* Y3MoC3 [Cmcm], neutral Mo-on-Y antisite (site 1 of 2), 28-atom cell, from the pure elements: HSE06 (remark: doubtful: it includes the strain energy of another functional's geometry) E_f 1.54 eV
* NbFe4Pd [F-43m], neutral niobium on the palladium site, 24-atom supercell, elemental reference states: SevenNet-0 (machine-learned potential) E_f -0.70 eV
* In2GaPAs2 [P3m1], neutral Ga vacancy (next to 3 As and 1 P), 48-atom cell, from the pure elements: r2SCAN E_f 3.79 eV
* InGaAs2 [R3], neutral vacant indium site (site 2 of 2), 32-atom supercell, elemental reference states: SevenNet-l3i5 (machine-learned potential) E_f 1.55 eV
* Al6As5Sb [Pmm2], neutral vacant aluminum site (site 2 of 4), 48-atom supercell, elemental reference states: LDA (remark: doubtful: it includes the strain energy of another functional's geometry) E_f 4.33 eV
* Co3Si [Pm-3m], neutral vacant cobalt site, Co-rich case, periodic cell with 32 atoms: r2SCAN E_f 0.93 eV
* Mg2Cd5ZnS8 [Cm], neutral vacant sulfur site (site 6 of 8), 32-atom supercell, elemental reference states: PET-OMat-S (machine-learned potential) E_f 3.12 eV
* Zr3TaSi2 [Fmm2], neutral vacant tantalum site, 36-atom supercell, elemental reference states: r²SCAN+D3(BJ)-ATM E_f 4.10 eV
* Na3Ba3PBi2 [P31m], neutral vacant barium site, 27-atom supercell, elemental reference states: r2SCAN E_f 3.86 eV
* Bi4As2S3 [P-3m1], neutral As-on-Bi antisite (3-fold site), 36-atom cell, from the pure elements: rVV10 E_f 0.71 eV
* HfZr6In [P4/mmm], neutral indium interstitial, 32-atom supercell, elemental reference states: PBEsol E_f 2.45 eV
* portlandite (CaH2O2), neutral calcium interstitial, 70-atom supercell, elemental reference states: r2SCAN E_f 2.60 eV